Simulation summary

amorphous InGaZnO4, O atom (neighbours Ga at 1.85 Å (which has 4 O), Zn at 1.89 Å (3 O), Zn at 1.98 Å (4 O); 3.93 Å from the defect) at an O vacancy (charge +2; the missing O was bonded to 2 Ga and 1 Zn; nearest metals Zn at 1.8 Å, Ga at 2.2 Å, Ga at 2.3 Å, Zn at 2.9 Å and Zn at 3.4 Å) by r2SCAN with a full core hole (remark: such values missed their lab check; a learned potential made the glass) => O K-edge XANES onset shift (same atom, with defect minus without) 0.48 eV, O K-edge XANES centroid shift (same atom, with defect minus without) 0.26 eV